DFT results

* amorphous In-Ga-Zn-O (In:Ga:Zn = 1:3:2), Zn atom (bonded to 6 O; 2.73 Å from the defect) at interstitial H (charge +1; as a hydroxyl; nearest metals Zn at 2.4 Å, In at 2.4 Å, Zn at 2.5 Å, Zn at 2.7 Å and Zn at 2.7 Å): r²SCAN (remark: not checked against measurements; a learned potential made the glass; without the cell's charged background, about 0.2 eV higher per unit of positive charge; with the core hole its sign may differ) initial-state Zn 1s binding-energy shift (relative to its element's mean in the defect-free film) -0.16 eV, initial-state Zn 1s binding-energy shift (relative to the same atom without the defect) 0.31 eV
* reaction 2 RuCl4(g) + 7/2 Si2H6(g) → Ru2Si3(s) + 4 SiCl2(g) + 21/2 H2(g): ωB97M-V with measured sublimation enthalpies and rev-vdW-DF2's formation energy of the solid (remark: this method missed its lab check) reaction enthalpy at 298 K -10.71 eV
* face-centered cubic Au, substitutional Mn impurity: RPBE local moment on the solute 4.2 μB, change in the total moment from the defect 4.4 μB
* W(110) (clean), band of the in-plane vibration of H bonded to three W (the lower in wavenumber of 2 such; one mode per cell) at the reacting site before the step Cl* + H* → HCl (earlier: HCl dissociates at a bond to H), 1.1 nm² cell: r2SCAN+rVV10 (remark: not checked against measurements) infrared intensity (per cell, field normal to the surface) 0.0 km/mol
* reaction Ru(PhEt)(chd)* + O* → Ru(cyclo[CH2CHCHCHCHCH])(PhEt)* + OH* on Ru(0001), PhEt: ethylbenzene, chd: 1,3-cyclohexadiene: optB88-vdW//rev-vdW-DF2 (remark: the same calculation in rev-vdW-DF2 missed its lab check) activation barrier from the separately adsorbed reactants 1.97 eV
* an isolated pair of neutral He and Cr atoms, lowest electronic state found, relative to the separate atoms: scalar-relativistic r2SCAN (remark: not checked against measurements) interaction energy (0.05 Å apart) 9666.4 eV, interaction energy (0.07 Å apart) 6129.7 eV, interaction energy (0.1 Å apart) 3634.6 eV, interaction energy (0.125 Å apart) 2567.8 eV, interaction energy (0.15 Å apart) 1909.8 eV, interaction energy (0.2 Å apart) 1155.2 eV
* gaseous AlEt, name: ethylaluminium: ωB97M-V without VV10//ωB97X-D3(BJ) (remark: not checked against measurements) mean static electronic polarizability 10.8 Å³
* amorphous silicon oxyfluoride (SiOF) whose F atomic fraction is 7% (represented by Si36F8O68), reaction Si-F + HBr → Si-Br + HF of one molecule with one Si-F bond, at one 1.58 Å bond picked for a low transition state, with the attacked Si bonded to 1 F and 3 O, and the leaving F to 1 Si: transition-state theory on r2SCAN+rVV10 (remark: not checked against measurements; the glass is a bond-switching model; may be several orders of magnitude too high; no tunnelling or back reaction) log10 of the rate constant in s⁻¹ (once the molecule is beside the bond, 25 °C) -18.5, log10 of the rate per bond in s⁻¹ (in equilibrium with the gas at 1 bar, 25 °C) -18.8